Calculated properties

[DFT-HSE06] Ca4P2O in I4/mmm: calculated Eg = 2.04 eV
[DFT-HSE06] (CH₄)₃(S₆) in R3, rhombohedral: calculated Eg = 3.72 eV
[HSEsol] PbAu₈In₇Se₁₆ in P1, triclinic: calculated Eg = 1.22 eV
[r2SCAN+rVV10] ordered W₀.₈₇₅Mo₀.₁₂₅Se₂ in P6̄m2, hexagonal: calculated Eg = 1.09 eV
[DFT-HSE06] Ag₃NbO₄ in P1̄, triclinic: calculated Eg = 2.04 eV
[DFT-HSE06] Rb₅Ba₃WSb₃O₁₆ in P1, triclinic: calculated Eg = 4.81 eV
[r2SCAN+U+rVV10] TiRuO₃ in R3̄, rhombohedral: calculated Eg = 0.60 eV
[DFT-HSE06] Mg₇Ge₉O₂₄ in P1, triclinic: calculated Eg = 3.48 eV
[DFT-HSE06] Zn₂InAl₃Se₈ in P4̄, tetragonal: calculated Eg = 2.88 eV
[DFT-HSE06] BaSb₂Te₄ in C2/m, monoclinic: calculated Eg = 1.12 eV
[DFT-HSE06] TiW₂MnFe₅Al₃ in I4̄m2, tetragonal: calculated Eg = 0.87 eV
[DFT-HSE06] In₁₅IrTaV₁₅O₆₄ in P1, triclinic: calculated Eg = 1.93 eV